Computed values

Within DFT-r2SCAN, an O atom (bonded to 2 In and 1 Ga; 3.90 Å from the defect) at an O vacancy holding one H (charge +1; as H on metal; the missing O was bonded to 1 Ga and 2 Zn; nearest metals Ga at 1.9 Å, Zn at 1.9 Å, Zn at 2.5 Å, Ga at 3.3 Å and Zn at 3.4 Å) in amorphous 1:1:2 indium-gallium-zinc oxide (remark: such values missed their lab check; a learned potential made the glass) is found to have a ¹⁷O QCC (C_Q) of 5.12 MHz and a η (EFG) of 0.58.
Within HSE06 on r²SCAN geometries, an O atom (bonded to 3 In and 1 Zn; 3.78 Å from the defect) at interstitial H (charge +1; as a hydroxyl; nearest metals In at 2.6 Å, Ga at 2.7 Å, In at 2.7 Å, In at 2.9 Å and In at 3.0 Å) in amorphous 3:1:1 indium-gallium-zinc oxide (remark: such values missed their lab check; a learned potential made the glass) is found to have a ¹⁷O QCC (C_Q) of 2.51 MHz.